a learned potential, on a structure that the potential relaxed and DFT didn't predicts that YPd$_{2}$Al (space group Fm$\bar{3}$m) has a volume after relaxation with a machine-learning interatomic potential instead of DFT of 17.55 A^3/atom, a MLIP formation energy (MLIP-relaxed structure, no DFT relaxation) of -0.890 eV atom⁻¹ and a ΔE$_{MLIP}$ vs. competing phases (MLIP-relaxed, not DFT-relaxed) of 96 meV per atom.